Within CCSD(T)//ωB97X-D3(BJ), MoO$_2$(CH$_3$)Br + Al(CH$_3$)$_3$ → MoO$_2$(CH$_3$)$_2$ + Al(CH$_3$)$_2$Br (gas-phase ligand exchange) (remark: not checked against measurements) is found to have a molar reaction enthalpy Δ$_r$H at T = 298 K of -22.7 kJ mol⁻¹. Within DFT-r2SCAN, the nearest metal to an H on metal at interstitial H (charge -1) in a-In-Zn-O (cation ratio In:Zn = 1:2) (remark: such values missed their lab check, which had only other elements; a learned potential made the glass; most sites probably have a lower form) is found to have a mean absolute ¹¹⁵In NQCC (C_Q) for 4 sites occupied by In of 217 MHz, a ¹¹⁵In C_Q magnitude (min. of 4 In sites) of 179 MHz, a magnitude of the ¹¹⁵In NQCC C_Q, highest of 4 In-occupied sites of 248 MHz and a 1σ dispersion in the magnitude of C_Q (e²qQ/h) for ¹¹⁵In over 4 indium sites of 31 MHz. The Mn-Al pair (MnGa–AlGa) in gallium nitride (charge +1, spin 3/2, about C1 symmetry, nucleus: Ga with 4 N at 1.93 to 2.00 Å, 3.22 Å from the atom with the most spin) was studied in DD-PBE0 on HSE06 geometries (remark: the isotropic part lacks core polarization), where its gallium-69 contact hyperfine constant equals 27.9 MHz and its ⁶⁹Ga anisotropic hyperfine parameter b (A∥ = a + 2b) equals 1.76 MHz. An O atom (bonded to H and C, and to Al of the surface; accepting an H bond from O, donating an H bond to O) of intact adsorbed MeOH on hydroxylated α-Al$_2$O$_3$(1$\bar{1}$02) (4.1 terminal OH/nm², 4.1 bridging OH/nm²) (adsorbed at an areal density of 0.82/nm²) was studied in r2SCAN ΔSCF on r2SCAN+rVV10 geometries, where its O 1s binding energy (referenced to the vacuum level of the adsorbate-free surface, calibrated to one measured line) equals 538.53 eV, its O 1s chemical shift referenced to the substrate's own O 1s line equals 2.71 eV, its O 1s core-level shift excluding final-state screening, relative to the same line of the substrate equals 1.95 eV and its final-state (screening) contribution to the O 1s binding energy shift from the substrate line equals 0.76 eV. Within r2SCAN ΔSCF on r2SCAN+rVV10 geometries, a surface O atom (bonded to 3 La, and to Hf of the adsorbate; 0.3 Å below the adsorbate-free surface's top heavy atom) beside the adsorbed product of the step O-Hf(NEtMe)3* + H2O → O-Hf(NEtMe)2(OH)* + HNEtMe (earlier: Hf(NEtMe)4 binds at O-H and loses NEtMe as HNEtMe) on hydroxylated hexagonal La2O3(0001), with 10.0 OH per nm² (coverage 0.83 per nm²) (remark: its lab check passed, but had no case like this; one of several forms of this termination; the surface is metastable, as it has a lower form; the substrate's O line converged slowly; the product may have lower forms; a little less sure, as it converged slowly) is found to have an O 1s chemical shift referenced to the substrate's own O 1s line of 0.35 eV and a final-state (screening) contribution to the O 1s binding energy shift from the substrate line of 0.28 eV. Si$_3$H$_8$(ads) → SiH$_3$SiH$_2$SiH$_2$(ads) + H(ads) on Si-terminated Mo$_3$Si(110), N(CH$_3$)$_2$-precovered at 3.7 nm⁻² (1.35 nm² of surface per periodic cell) was studied in harmonic transition-state theory on RPBE//rev-vdW-DF2 (remark: the layer rearranges into a higher form than its reference, and a lower one may exist; the search may have missed a lower arrangement of the layer), where its log10 of the reverse reaction rate per site in s⁻¹ at unit coverages and 300 °C equals 8.7 and its log₁₀ of the reaction probability per gas-surface collision at 300 °C, without blocking by the layer equals -8.4. Vacancy-assisted Cu migration in rhodium silicide (Pnma) (replacing rhodium, paired with a rhodium vacancy, b the shortest and c the longest axis) was studied in DFT-r2SCAN, where its net Bader charge of the Cu atom in the transition state equals -0.12 e, its local magnetic moment on Cu in the transition state equals 0 μB, its relaxation volume at the saddle point equals 1.6 Å³, its minimum Cu-Si distance at the transition state equals 2.36 angstrom and its minimum Cu-Rh distance at the transition state equals 2.54 angstrom. Mg on Ge's site in alpha-quartz GeO2 (P3121) (charge -1, spin 1/2, about C2 symmetry, nucleus: O with 2 Ge at 1.74 to 1.75 Å, 2.93 Å from the atom with the most spin, mean of 2 alike) was studied in DFT-HSE06, where its ¹⁷O HFC principal value A$_{ii}$ (lowest in magnitude) equals 4.46 MHz, its principal component of A(¹⁷O) with the second-largest magnitude equals 4.51 MHz, its ¹⁷O HFC principal value A$_{ii}$ (greatest in magnitude) equals -5.78 MHz and its core-polarization contribution to the ¹⁷O isotropic hyperfine coupling constant equals 2.78 MHz. Within a collision-limit estimate on r2SCAN-D4//PBE0-D3(BJ), the gas-phase reaction [B(SiH3)3]2 → 2 B(SiH3)3 (remark: not checked against measurements) is found to have a common logarithm of an upper bound on the high-pressure-limit rate constant in s⁻¹ at 200 °C of -5.4, a common logarithm of an upper bound on the high-pressure-limit rate constant in s⁻¹ at 300 °C of -1.0 and a common logarithm of an upper bound on the high-pressure-limit rate constant in s⁻¹ at 400 °C of 2.1. Within RPBE on r2SCAN geometries, Y_i in amorphous TiSi (initially placed in the largest voids and relaxed, averaged over sites) (remark: the same calculation in r2SCAN missed its lab check; a learned potential made the glass; single hops understate the barrier to diffusion) is found to have a minimum migration energy for one hop of 2.19 eV and a transition-state solution energy for the easiest hop, relative to bulk yttrium of 2.25 eV. A free-standing 0.81 nm diameter [110] nanowire of AlMo$_3$ (Pm$\bar{3}$n) (24 atoms per unit cell, composition Al$_6$Mo$_{18}$) was studied in PBEsol on rescaled r2SCAN geometries (remark: this method missed its lab check on elements' work functions), where its work function Φ equals 3.67 eV. a cluster of 6 In atoms on a single layer of 1T-HfS$_2$ (lowest-energy 3D or upright configuration) was studied in r2SCAN+rVV10, where its shortest intracluster In–In distance equals 2.96 angstrom, its d$_{min}$ to surface S equals 2.71 angstrom, its cluster net charge from Bader analysis equals 2.30 e, its Hirshfeld-partitioned net spin moment on the supported cluster equals 0.0 μB and its E$_{adh}$ (vs. isolated cluster at its as-adsorbed geometry, positive if bound) equals 4.44 eV.